First-principles data

Formula; Space group; Theory; Calculated VBM–CBM gap [eV]
orthorhombic SrV2O6; Pnma, no. 62; hybrid DFT (HSE06); 4.3